ωB97X-D3(BJ) predicts that gaseous Fe(C2Me2)(CO)3 (name: (2-butyne)tricarbonyliron) has a shortest distance from the central iron atom to a ligand carbon atom of 1.769 Å, a largest Fe–C separation between centre and ligand of 1.854 Å, a min ∠C-Fe-C of 94 °, a largest carbon–iron–carbon bond angle of 108 °, a smallest C-Fe-C2Me2 angle of 117 degrees and a largest C-Fe-C2Me2 angle of 119 degrees.